* amorphous In-Ga-Zn oxide (In:Ga:Zn = 4:2:3), Zn atom (bonded to 5 O at 1.96 to 2.10 Å), defect-free, quenched sample 4: r2SCAN (remark: such values missed their lab check; a learned potential made the glass) ⁶⁷Zn NQCC (C_Q) 19.3 MHz, EFG asymmetry parameter η 0.58
* amorphous InGaZnO4 of low density (5.24 g/cm³), Zn atom (bonded to 4 O at 1.92 to 2.06 Å), defect-free, quenched sample 2: HSE06 on r2SCAN geometries (remark: such values missed their lab check; a learned potential made the glass) ⁶⁷Zn NQCC (C_Q) -27.2 MHz
* amorphous In-Ga-Zn oxide (In:Ga:Zn = 1:1:2), Zn atom (bonded to 5 O at 1.95 to 2.44 Å), defect-free, quenched sample 1: r2SCAN with semicore states (remark: such values missed their lab check; a learned potential made the glass) ⁶⁷Zn NQCC (C_Q) -20.8 MHz
* amorphous phase of In-Ga-Zn-O with 3:1:2 cation stoichiometry, Zn atom (bonded to 4 O; 3.95 Å from the defect) at interstitial H (charge -1; as a hydroxyl; nearest metals Zn at 2.5 Å, Ga at 2.9 Å, In at 2.9 Å, Ga at 2.9 Å and In at 3.0 Å): r2SCAN (remark: such values missed their lab check; a learned potential made the glass; it may ionize in a larger cell; metals trap two of the electrons, and in HSE06 such forms are almost never as stable as charge +1; the sign means little, as η is near 1) ⁶⁷Zn NQCC (C_Q) 13.7 MHz, EFG asymmetry parameter η 0.96